Computed values

compound; space group; system; method; result
monoclinic WV2Ge2Si4; C2/m, #12; -; r²SCAN; density of states within about 0.2 eV of the Fermi level 0.340 states/eV per atom
tetragonal Fe2InSi; P4/mmm, #123; cell parameters taken from Fe2AlSi; r2SCAN-L; "density of states within about 0.2 eV of the Fermi level 0.765 states/eV per atom; mean Fermi velocity 2.554 10⁵ m/s; spin polarisation near the Fermi level -47.94 %; largest spin moment on one atom 0.180 μB"